- hexagonal Ca2SeS (space group P-6m2): r²SCAN computed E_g^dir 2.99 eV
- orthorhombic Ba2LaIn4B4N4 (space group Fmm2): r²SCAN ΔE_f -0.97 eV atom⁻¹
- Ti2Ta2SiB6 (space group P-6m2): r²SCAN average volume per atom 10.0 Å³/atom
- orthorhombic YCo3Ga2 (space group Cmmm), H interstitial: r²SCAN binding energy of an extra hydrogen atom to the host lattice -0.12 eV, lattice volume expansion due to a single hydrogen interstitial 1.1 Å³, change in total cell magnetisation on addition of one hydrogen atom 1.11 Bohr magnetons, total moment difference M_tot(host) − M_tot(host + one H atom) -1.11 Bohr magnetons
- Hf4Mo4C7N (space group P63mc): r²SCAN ΔE_f -0.68 eV atom⁻¹
- orthorhombic MgSO4 (magnesium sulfate) (space group Cmcm): r²SCAN shear elastic modulus 56 GPa, Young's modulus E 134 GPa
- InGaS3 (space group R3m): r2SCAN+rVV10 average volume per atom 22.0 Å³/atom
- rhombohedral CaThB4C2 (space group R-3m), (0001) surface plane: r²SCAN γ_surf 1.26 J/m²